Calculated properties

formula & system & method & remark & result \\
\hline
the reaction SiN(C(CH3)(NCH3))(CH3)* → Me-amd* + Si* on Co/Si-terminated CoSi(100) & Me-amd: N,N'-dimethylacetamidinate & harmonic transition-state theory on rev-vdW-DF2 & this method missed its lab check on barriers; no saddle, as the path falls straight to the products & log10 of the forward rate constant in s⁻¹ (200 °C) 12.1; log10 of the forward rate constant in s⁻¹ (300 °C) 12.3; log10 of the forward rate constant in s⁻¹ (400 °C) 12.4; log10 of the backward rate constant in s⁻¹ (300 °C, per site at unit coverages) 7.1 \\
the reaction SiBrCl3* → SiCl3* + Br* on Si/Ti-terminated C54-TiSi2(131) (axes a < b < c) & - & r2SCAN+rVV10//rev-vdW-DF2 & the same calculation in rev-vdW-DF2 missed its lab check; no saddle was found on the path & energy of the proposed path's top above the adsorbed reactant 0.01 eV; energy of the proposed path's top relative to the gas-phase reactant -0.91 eV \\
the gas-phase reaction Zn(OMe)2 + H2O → Zn(OH)(OMe) + MeOH & - & transition-state theory on PBE0-D3(BJ) & not checked against measurements; the saddle lies below the separated products; the reactants first form a complex; the barrier from the reactants' complex may be much higher & log10 of the rate per molecule in s⁻¹ under 100 Pa of the co-reactant (200 °C) 5.3; log10 of the rate per molecule in s⁻¹ under 100 Pa of the co-reactant (300 °C) 4.8; log10 of the rate per molecule in s⁻¹ under 100 Pa of the co-reactant (400 °C) 4.5 \\
4-atom In cluster on Ru(0001), with a full layer of H in fcc hollows & lowest form found, unreacted with the surface & GGA-PBEsol & the same calculation in r2SCAN+rVV10 missed its lab check & binding energy per atom against isolated adatoms (positive if bound) 0.08 eV; energy to detach one atom as an isolated adatom 0.09 eV; binding energy per atom against free atoms (positive if bound) 2.64 eV; energy to split into adsorbed clusters of 2 and 2 atoms 0.19 eV \\
indium ad-atom on a single freestanding sheet of 2H-phase WSe₂ & - & r2SCAN+rVV10 & not checked against measurements & binding energy of the free neutral atom to the sheet (positive if bound) 0.93 eV \\
amorphous oxide with a metal composition of In:Ga:Zn = 2:1:1 & O atom (bonded to 3 In and 1 Ga at 1.85 to 2.58 Å), defect-free, quenched sample 7 & HSE06 on r2SCAN geometries & such values missed their lab check; a learned potential made the glass; the sign means little, as η is near 1 & quadrupole coupling C_Q of ¹⁷O -2.23 MHz \\
low-density a-InGaZnO₄ (ρ = 5.53 g/cm³) & Ga atom (bonded to 6 O; to 5 O without the defect; 2.49 Å from the defect) at interstitial H (charge -1; as a hydroxyl; nearest metals Ga at 2.4 Å, Ga at 2.5 Å, Zn at 2.5 Å, Zn at 2.7 Å and In at 2.9 Å) & LAK on r2SCAN geometries & such values missed their lab check; a learned potential made the glass; metals trap two of the electrons, and in HSE06 such forms are almost never as stable as charge +1; includes a lasting rearrangement of the glass & quadrupole coupling C_Q of ⁷¹Ga 17.8 MHz \\
BMe3 adsorbed on α-quartz SiO2(0001) with 9.7 geminal silanols per nm² & coverage 0.70 per nm², intact & RPBE-D3//r2SCAN+rVV10 & the same calculation in r2SCAN+rVV10 missed its lab check & adsorption energy (negative if bound) -0.33 eV \\
gas-phase DEA reaction Si(SiH₃)F₂ + e⁻ → Si(SiH₃)F⁻ + F & - & PBE0-D3(BJ)//ωB97X-D3(BJ) & not checked against measurements & thermochemical threshold energy at 0 K 3.97 eV \\
amorphous oxide with a metal composition of In:Ga:Zn = 1:3:2 & O atom (bonded to 2 Ga and 2 Zn; to 2 Ga and 1 Zn without the defect; 3.04 Å from the defect) at an O vacancy (charge 0; the missing O was bonded to 1 In and 2 Ga; nearest metals Ga at 1.5 Å, Ga at 1.6 Å, In at 2.7 Å, Zn at 3.3 Å and In at 3.5 Å) & r²SCAN & such values missed their lab check; a learned potential made the glass & quadrupole coupling C_Q of ¹⁷O 3.58 MHz; field-gradient asymmetry η 0.88 \\
monocation [Sr(H₃SiO₄)(H₂O)₆]⁺ in water solution & distorted dodecahedral, singlet, ligand bound by 1 O and 1 OH, protonated at O ×2 and coordinated O; ligand, in any protonation state: silicate & B3LYP-D4/C-PCM with no outer waters & - & bond length from Sr to the ligand's O 2.581 Å; bond length from Sr to the ligand's OH 2.674 Å; shortest bond length from Sr to water 2.599 Å; longest bond length from Sr to water 2.735 Å \\
Hf₀.₅Zr₀.₅O₂:Lu (Pca2₁, 12.5% cation-site substitution, 3.12% of O sites vacant for charge balance) & stress-free, one quasi-random Hf14Zr14Lu4O62 cell & DFT-LDA & not checked against measurements & Hill bulk modulus 225 GPa; Hill shear modulus 91 GPa \\